Calculations on orthorhombic RhIrPd in Pmmn with r2SCAN yield a states at the Fermi level of 1.42 per eV per atom.
Calculations on monoclinic Y<sub>2</sub>Sc<sub>3</sub>Pd<sub>2</sub> in C2/m with r2SCAN yield a states at the Fermi level of 0.92 per eV per atom.